DFT results

Compound; Space group; Case; Functional; Work function φ [eV]
Zr2S3; #12; (010) face, 10.7 Å slab; HSE06; 4.0
Ti5Cu; Cmmm; (100) surface, 8.0 Å film; HSE06; 3.8
ZrWMoS6; -; point defect V_S^0 (next to 1 Mo and 2 Zr) in a sheet, 27-atom supercell; r²SCAN; 5.7
Zr2PdAl; #123; (110) face, 8.5 Å slab; r²SCAN+D3(BJ); 3.8